Simulation summary

We ran r2SCAN and HSE06 on AgZn3(CO3)4 (space group C2) and found that its highest polar LO phonon frequency is 1566 cm-1. When conduction-band electrons in Cu2SiO3 (space group Cmc21) is calculated with HSE06 + SOC, the maximum PF/τ at 300 K is 3.9 ×10¹⁰ W/(m K² s), the maximum PF/τ at 600 K is 10 ×10¹⁰ W/(m K² s) and the maximum PF/τ at 900 K is 18 ×10¹⁰ W/(m K² s). When conduction-band electrons in Ca4GeSi (space group R-3m) is calculated with r2SCAN + SOC (remark: The undoped crystal's own electrons and holes change the coefficient by 10 μV/K or more up to 10¹⁸ per cm³ at 600 K and up to 10¹⁹ at 900 K, and the second set's often at heavier doping and lower temperature too. Those values hang on the gap, and on giving electrons and holes the same relaxation time. r2SCAN usually makes a gap too narrow. HSE06 gives these bands a gap of 0.99 eV), the S (600 K, doping 1e+18 cm⁻³) is -563 μV K⁻¹, the S (600 K, doping 1e+19 cm⁻³) is -387 μV K⁻¹, the S (600 K, doping 1e+20 cm⁻³) is -201 μV K⁻¹ and the S (600 K, doping 1e+21 cm⁻³) is -71 μV K⁻¹. When AgBSe2 (space group I-42d) is calculated with r²SCAN (remark: signs depend on the cell's orientation), the Pockels tensor component r41 is -2.73 pm/V and the Pockels tensor component r63 is -1.56 pm/V. We ran r2SCAN+U on CaMnO2 (space group Pmmn) (remark: without LO-TO splitting) and found that its top zone-centre optical mode is 485 cm-1. When conduction-band electrons in TiSn2O6 (space group P42/mnm) is calculated with HSE06 + SOC, the S (900 K, doping 1e+18 cm⁻³) is -665 μV K⁻¹, the S (900 K, doping 1e+19 cm⁻³) is -467 μV K⁻¹, the S (900 K, doping 1e+20 cm⁻³) is -275 μV K⁻¹ and the S (900 K, doping 1e+21 cm⁻³) is -124 μV K⁻¹. We ran PBEsol + SOC on Ca2Pt3Zn (space group R-3m) and found that its bulk resistivity at room temperature is 18 micro-ohm cm. When NaHoNiWO6 (space group P21) (at 600 K) is calculated with r2SCAN+U, the intragrain lattice thermal conductivity along a for a grain size of 100 nm is 2.0 W m-1 K-1, the lattice thermal conductivity κL of an individual 100 nm crystallite along the b axis is 2.2 W m-1 K-1 and the lattice thermal conductivity κL of an individual 100 nm crystallite along the c axis is 1.6 W m-1 K-1. When conduction-band electrons in Ba2Cu2O3 (space group C2/m) is calculated with r2SCAN + SOC, the S (900 K, doping 1e+18 cm⁻³) is -725 μV K⁻¹, the S (900 K, doping 1e+19 cm⁻³) is -527 μV K⁻¹, the S (900 K, doping 1e+20 cm⁻³) is -335 μV K⁻¹ and the S (900 K, doping 1e+21 cm⁻³) is -174 μV K⁻¹. When p-type transport in GeF2 (space group P212121) is calculated with r2SCAN + SOC, the S (900 K, doping 1e+18 cm⁻³) is 765 μV K⁻¹, the S (900 K, doping 1e+19 cm⁻³) is 566 μV K⁻¹, the S (900 K, doping 1e+20 cm⁻³) is 370 μV K⁻¹ and the S (900 K, doping 1e+21 cm⁻³) is 184 μV K⁻¹. When p-type transport in hexagonal Na3Sb (space group P63/mmc) is calculated with r2SCAN + SOC (remark: The undoped crystal's own electrons and holes change the coefficient by 10 μV/K or more up to 10¹⁸ per cm³ at 900 K, and the second set's often at heavier doping and lower temperature too. Those values hang on the gap, and on giving electrons and holes the same relaxation time. r2SCAN usually makes a gap too narrow. HSE06 gives these bands a gap of 0.85 eV), the maximum PF/τ at 300 K is 7.9 ×10¹⁰ W/(m K² s), the maximum PF/τ at 600 K is 23 ×10¹⁰ W/(m K² s) and the maximum PF/τ at 900 K is 39 ×10¹⁰ W/(m K² s). When electrons in Cd(OH)2 (space group Cm) is calculated with HSE06 + SOC, the S (900 K, doping 1e+18 cm⁻³) is -499 μV K⁻¹, the S (900 K, doping 1e+19 cm⁻³) is -303 μV K⁻¹ and the S (900 K, doping 1e+20 cm⁻³) is -128 μV K⁻¹.